DFT results

RPBE//rev-vdW-DF2 gives the reaction MoO2(acac)2(g) + Zn(C2H5)2(g) → Mo(s) + Zn(g) + CHCCCH(g) + 2 C2H4(g) + 6 CO(g) + 7 H2(g) (acac: acetylacetonate) (remark: this method missed its lab check, putting depositions too far uphill) a reaction energy (electronic) of 14.87 eV, a Gibbs free energy change at 200 °C for gaseous reactants and products each at 1 bar of 2.81 eV, a Gibbs free energy change at 300 °C for gaseous reactants and products each at 1 bar of 0.71 eV and a Gibbs free energy change at 400 °C for gaseous reactants and products each at 1 bar of -1.39 eV.
rev-vdW-DF2 predicts that cyclo[C(CH<sub>2</sub>CH<sub>3</sub>)(SiCl<sub>2</sub>)CHCHCHCH](ads) → cyclo[C(CH<sub>2</sub>CH<sub>3</sub>)(SiCl)CHCHCHCH](ads) + Cl(ads) over Si-terminated NiSi<sub>2</sub> (111) has a Si-Cl bond length in the transition state (breaking bond) of 2.40 Å, a magnitude of the TS imaginary frequency with the slab atoms held fixed of 59 cm-1, a q<sub>Bader</sub>(ads) at the TS of -1.17 e and a ΔE<sub>ZPE</sub>‡ for the forward reaction of -0.03 eV.
optB88-vdW//rev-vdW-DF2 predicts that the reaction HCl* → Cl* + H* on Al/Ni-terminated NiAl(110) precovered with 8.5 O per nm² (A = 0.94 nm²) (remark: the same calculation in rev-vdW-DF2 missed its lab check on clean surfaces' barriers; the surface itself rearranges; the layer rearranges into a higher form than its reference, and a lower one may exist; the barrier may be too high, as the path starts above the reactants' lowest state) has a transition-state energy relative to the separately adsorbed products of 1.17 eV.
r2SCAN+rVV10 gives 3-hexyne adsorbed on β-Si3N4(0001) with 6.0 NH2 and 6.0 NH per nm² (coverage 0.67 per nm², intact) (remark: not checked against measurements) an E<sub>ads</sub> (negative for stable adsorption) of -0.53 eV.
CCSD(T)//ωB97X-D3(BJ) gives the gas-phase reaction MoO2Br2 + SiH(NH2)3 → MoH(O)2Br + SiBr(NH2)3 (second reactant: a molecular model of a hydride on nitride; surface modeled: silicon nitride) (remark: not checked against measurements) a heat of reaction ΔH at 298 K of 28.4 kJ mol⁻¹.
HSE06 on r2SCAN geometries gives 4H-SiC (P63mc) doped with arsenic to 1.0×10²¹ cm⁻³ (2.08% of the carbon sites) (ordered neutral h-site dopants, 4 Si neighbors, undoped-host lattice (r2SCAN), site sym. 3m, w/o SOC) (remark: not checked against measurements) a theoretical band gap E<sub>g</sub> of the undoped host of 3.136 eV.
r2SCAN-D4//ωB97X-D3(BJ) gives the ZrF<sub>2</sub> + O⁻ channel of DEA to gaseous ZrOF<sub>2</sub> (remark: not checked against measurements; a ground state's spin is unsure) a thermochemical threshold E<sub>th</sub>(0 K) of 5.98 eV.
B3LYP-D4/C-PCM predicts that the second transition state in the aqueous cleavage of the Si-C bond of SiF3-CH3 (a cluster model of a low-k organosilicate) by OH⁻ (no further explicit waters, etchant at 1 mol/L, associative path; at this point: Si-C breaks and H transfer) has a Si(central)–C(leaving) bond length of 2.349 Å and an absolute value of the imaginary frequency of 1644 cm-1.
PBEsol gives Pt randomly substituted for Si in orthorhombic PtSi (Pnma, #62) (Si-site fraction 12%, overall site fraction 6.0/100) (remark: the perfect host distorts too; a cell changed shape, which a film might not allow) a d<sub>min</sub>(Si–Si) of 2.66 Å, a shortest Si–Pt distance of 2.28 Å and a d<sub>min</sub>(Pt–Pt) of 2.56 Å.
ωB97M-V//PBE0-D3(BJ) gives the gas-phase reaction CH2CNH → CH2CN + H a ΔH<sub>rxn</sub> at 298 K of 300.2 kJ mol⁻¹.
r2SCAN + Landauer transport gives N at the Σ9 (221)[1-10] symmetric tilt grain boundary in fcc Rh (interstitial, 1.15 solute atoms per nm²) (remark: this method missed its lab check on pure metals' clean boundaries; may not be converged) a solute-induced increase in specific grain boundary resistance of 0.031 fΩ m², a specific resistance of 0.436 fΩ m², a R̄ of 49.6 % and a Landauer–Büttiker conductance per unit area of 1.139 ×10¹⁵ S/m².
r2SCAN-D4//ωB97X-D3(BJ) predicts that the gas-phase dissociative ionization e⁻ + ReO(OH) → ReO⁺ + OH + 2 e⁻ (remark: not checked against measurements; a ground state's spin is unsure) has a thermochemical threshold E<sub>th</sub>(0 K) of 13.48 eV.
r2SCAN+rVV10 gives layered hexagonal (held flat) Al0.67Sc0.33N with B on 8.33% of the cation sites (clamped to the wurtzite phase's (0001) plane at +3% biaxial strain, one quasi-random Al28Sc16B4N48 cell) (remark: not checked against measurements) a cell parameter a of 3.342 Å and a c of 4.451 Å.
r²SCAN gives Pt<sub>C</sub> in cubic diamond (C) (q = -1, spin state 2S = 3) a Pt off-site displacement Δr of 0.00 Å.
HSE06 gives a vacancy of Ga next to a vacancy of N in wurtzite GaN (P63mc) (charge +1, spin 1/2, about C1 symmetry, nucleus: Ga with 4 N at 1.93 to 1.96 Å, 1.93 Å from the atom with the most spin) a ⁶⁹Ga quadrupolar coupling constant C<sub>Q</sub> of 14.4 MHz, an EFG asymmetry parameter η of 0.23, a site spin magnetisation (Voronoi-cell integration) of -0.006 electrons, a spin-up minus spin-down s occupation in the atom's PAW sphere of -0.006 electrons, a p-orbital spin population in the atom's PAW sphere of -0.012 electrons and a N<sub>d</sub>↑ − N<sub>d</sub>↓ in the atom's PAW sphere of 0.008 electrons.
DD-RSH-CAM gives C on Al's site in zinc-blende AlP (F-43m) (remark: a lower state may be missing; this method missed its lab check on levels) an emission bandwidth at room temperature for hole capture by a center of charge 0 of 0.29 eV.
r2SCAN+rVV10 predicts that a loss peak (mostly the bend of OH bonded to Mo and Si) in the infrared difference spectrum (after less before, reacting groups only, field normal to the surface, 20 cm-1 line width) of the step O-H* + O-MoCl4* → (O)2MoCl3* + HCl (earlier: MoCl5 binds at O-H and loses Cl as HCl) on amorphous SiO2 with 4.1 OH per nm² (1.5 nm² cell) (remark: not checked against measurements; one small patch, and a learned potential made the glass; the product may have lower forms) has an IR intensity loss per cell (equivalent single line of the same peak height) of 57 km/mol.
RPBE//rev-vdW-DF2 predicts that Ru(hfac)2(CO) adsorbed on Ru(0001) (hfac: hexafluoroacetylacetonate) (remark: the same calculation in rev-vdW-DF2 missed its lab check) has an E<sub>f</sub> [Ru(s)/CH<sub>4</sub>(g)/H<sub>2</sub>O(g)/HF(g)/H<sub>2</sub>(g) references] of 25.33 eV.
RPBE ΔSCF on r2SCAN+rVV10 geometries predicts that an O atom (in CO; bonded to C; one of 2 alike) of reacted CoCp(CO)2 (split into C5H5Co (on Ir) and 2 × CO (on Ir)) on bare Ir(111) (coverage 0.98 per nm²) (remark: its lab check passed, but had no case like this; other products may be lower) has a BE(O 1s) relative to the Fermi edge with single-line experimental calibration of 532.17 eV.
optB88-vdW//rev-vdW-DF2 predicts that dissociation of adsorbed SiCl<sub>3</sub>OC(CH<sub>3</sub>)(CHC(CH<sub>3</sub>)(O)) into adsorbed acetylacetonate (acac) and adsorbed SiCl<sub>3</sub> on the Ni/Si-terminated (111) surface of NiSi (acac: acetylacetonate) (remark: the same calculation in rev-vdW-DF2 missed its lab check; only an estimate, as no saddle converged) has an E<sub>a</sub>,app (from the gas-phase reactant) of -1.11 eV.
PBEsol gives the band of the Si-H stretch of SiH2 bonded to two Ge (the lower in wavenumber of 2 such; one mode per cell) at the reacting site before the step Cl* + H* → HCl(g) (with both atoms from the first of two neighbouring top atoms that aren't dimerised (SiH-Cl and SiH-H); each site atom also has an outer H) on otherwise H-covered Ge(001)-2×1, with its top layer of Si (simulation cell of 2.6 nm²) (remark: not checked against measurements; rough, from few k-points) an in-plane IR intensity per cell (x + y) of 160 km/mol.
LDA gives polar orthorhombic (Pca21) ZrO<sub>2</sub> with Mn on 6.25% of the cation sites and compensating vacancies on 3.12% of the O sites (unstressed, one Zr<sub>30</sub>Mn<sub>2</sub>O<sub>62</sub> SQS, uniform polarization inversion, polar → tetragonal → reversed polar) (remark: not checked against measurements; probably an upper bound) a ferroelectric switching barrier of 22.9 meV per formula unit.
r2SCAN-D4//ωB97X-D3(BJ) gives the gas-phase dissociative ionization e⁻ + n-Si4H10 → SiH3SiH2SiH2SiH2 + H⁺ + 2 e⁻ (parent molecule: tetrasilane) (remark: not checked against measurements) a thermochemical threshold E<sub>th</sub>(0 K) of 17.16 eV.
optB88-vdW//rev-vdW-DF2 gives the reaction Al(acac)* → Al* + acac* on Al-terminated θ-CuAl2(001) precovered with 10.9 O per nm² (1.46 nm² cell, acac: acetylacetonate) (remark: the same calculation in rev-vdW-DF2 missed its lab check on clean surfaces' barriers; the layer has a lower arrangement that the search missed; the saddle has no imaginary mode on a rigid slab; the surface itself rearranges; counts from the reactant's rearranged layer; the top may be too high, as its layer is in a higher form than the reactant's; may include a further rebuilding of the surface; the barrier may be too low, as DFT didn't follow the whole path) a difference in gas-referenced transition-state energy between the covered and clean surfaces (covered − clean) of 0.94 eV.